Computed values

BaF<sub>6</sub>Pb<sub>2</sub> (I4/mmm, tetragonal) / HSE06 (remark: without LO-TO splitting) / highest optical phonon frequency at Γ 329 1/cm
Na2PtH4 (I4/mmm) / r2SCAN / mean atomic volume 11.2 Å3/atom